First-principles data

Mn$_4$Fe$_2$SiGe$_5$ in Immm, No. 71 by SevenNet-0 (machine-learned potential) → transverse acoustic velocity v$_T$ in polycrystalline form 2.441 km/s, Debye temperature Θ$_D$ from the average sound velocity 333.2 K
CdCN$_2$ in C2/m, No. 12 by LDA (remark: doubtful: it includes the strain energy of another functional's geometry) → formation energy -0.1 eV per atom
ordered Ta$_{0.5}$Nb$_{0.5}$P in Pmm2, No. 25 by optPBE-vdW → mean density of states in a window of roughly ±0.2 eV centred on E$_F$ 0.115 states/eV per atom
Cd$_2$HgS$_2$Te in Imm2, No. 44 by PET-OMAD-S (machine-learned potential) → K$_0$ 52 GPa
NbRu$_2$Pt in P4/mmm, No. 123, +2.25% shear, axes [100] and [001] by GGA-PBEsol (remark: without LO-TO splitting) → ω$_{max}$(Γ) 219 1/cm
ZnGeN2 in R-3m by GGA-PBEsol → K$_0$ 215 GPa
AgZn2InSe4 in I-42m by HSE → lowest zone-centre optic mode frequency (negative when imaginary) 48.53 1/cm
InGaSSe in P3m1 by r2SCAN+D3(BJ) → lattice parameter a 3.799 Å, c-axis length 8.118 Å, theoretical density 4.836 g/cm3, mean NN distance 2.497 Å, average distance between Se and its 3 nearest neighbours 2.594 Å
Ca$_2$V$_2$O$_7$ in P-1, No. 2, (001) in-plane biaxial strain of +2% by r²SCAN → cell volume per atom 13 Å³ per atom
CoCu$_5$ in P4/mmm, No. 123, +1.5% [001] uniaxial strain by PBEsol+DMFT → maximum long-time d-shell magnetic moment in the paramagnetic phase 1.172 Bohr magnetons, largest equal-time local magnetic moment of any d shell 1.677 Bohr magnetons, mass enhancement m*/m 3.067
NaBaAgSnS$_4$ in I-4, No. 82, under an applied pressure of 3 GPa by r²SCAN → (V − V$_0$)/V$_0$ -6.512 %
Ga$_2$Te$_3$ in I4$_1$md, No. 109, (001) in-plane biaxial strain of -0.75% by r2SCAN+D3(BJ) → computed bandgap 1.3 eV [experimental value: unstrained Ga2Te3 (F-43m): band gap = 1.1 eV (298 K)]
KNa$_3$C$_4$N$_4$ in Fmm2, No. 42 by DD-r2SCANH → computed bandgap 9.9 eV
Ti$_2$PtN in R-3m, No. 166 by GGA-PBEsol → basal-plane ρλ 8.852 10⁻¹⁶ Ω m², c-axis resistivity–mean free path product 41.20 10⁻¹⁶ Ω m², ν$_H$ 0.306, polycrystalline longitudinal elastic wave velocity v$_l$ 6.042 km/s, transverse acoustic velocity v$_T$ in polycrystalline form 3.195 km/s, Debye temperature Θ$_D$ from the average sound velocity 459.3 K
In$_8$PAs$_5$Sb$_2$ in R3m, No. 160 by PET-OMAD-S+D3(BJ) (machine-learned potential) → K$_0$ 56 GPa
MgZnHfTiN$_4$ in P2/m, No. 10 by r²SCAN (remark: doubtful: two programs disagree under PBEsol) → hole effective mass (harmonic mean over directions) 0.787 mₑ
V$_6$PtNi in Pm-3, No. 200 by SCAN+rVV10 → cell volume per atom 13 Å³ per atom
Au2AgGa in I4/mmm by GGA-PBEsol → computed bandgap 0.0 eV
MgAs2O6 in C2/m by r²SCAN (remark: doubtful: two programs disagree under PBEsol) → mean NN distance 1.719 Å
K$_3$YI$_6$ in R-3, No. 148 by GGA-PBEsol → hole effective mass (harmonic mean over directions) 0.814 mₑ, G$_{Hill}$ 3.62 GPa, Young's modulus (Voigt–Reuss–Hill average) 9.76 GPa, elastic stiffness c11 16.61 GPa, elastic stiffness c12 9.56 GPa, elastic stiffness c13 8.31 GPa
MgLu2SiO6 in R-3 by GGA-PBEsol → conduction-band effective mass 0.40 mₑ
CaPbCdO$_2$Cl$_2$ in Cm, No. 8 by SCAN+rVV10 → cell volume per atom 20 Å³ per atom
TaV$_2$N$_3$ in P6$_3$mc, No. 186 by HSE → computed bandgap 0.0 eV
ZrAl in Pnma, No. 62 by GGA-PBEsol → electron-phonon coupling constant λ 0.349, electronic MFP λ$_e$ (T = 300 K) 5.558 nm
VCr2 in Fd-3m by HSE → cell volume per atom 12 Å³ per atom
ZrNi$_2$Cu$_3$ in P6/mmm, No. 191, at the lattice parameters of ZrNi$_2$Zn$_3$ by LDA → magnetic moment per atom 0.0 μB/atom
Mg$_4$AuAg$_2$ in R-3m, No. 166 by GGA-PBEsol → elastic stiffness c33 101.5 GPa, elastic stiffness c44 29.85 GPa, ν$_H$ 0.290, polycrystalline longitudinal elastic wave velocity v$_l$ 4.029 km/s, transverse acoustic velocity v$_T$ in polycrystalline form 2.192 km/s, Debye temperature Θ$_D$ from the average sound velocity 271.6 K
TiGeO$_4$ in I-4m2, No. 119, (1,1) superlattice by mBJ → computed bandgap 3.3 eV
Ti$_2$PdSi$_2$ in Immm, No. 71 by PET-OMAD-S (machine-learned potential) → formation energy -0.8 eV per atom
NiAu$_4$Ag in P4/mmm, No. 123, +3% shear, axes [100] and [001] by MACE-MPA-0 (machine-learned potential) (remark: without LO-TO splitting) → ω$_{max}$(Γ) 180 1/cm
HfTi$_2$C$_3$ in P-3m1, No. 164 by GGA-PBEsol → mean density of states in a window of roughly ±0.4 eV centred on E$_F$ 0.141 states/eV per atom, G$_{Hill}$ 76.97 GPa, Young's modulus (Voigt–Reuss–Hill average) 204.6 GPa, elastic stiffness c11 258.7 GPa, elastic stiffness c12 210.9 GPa, elastic stiffness c13 85.44 GPa
MoV2S6 in R-3, +2.4% uniaxial strain along [11-20], other dimensions held by rVV10 → lowest zone-centre optic mode frequency (negative when imaginary) -69.63 1/cm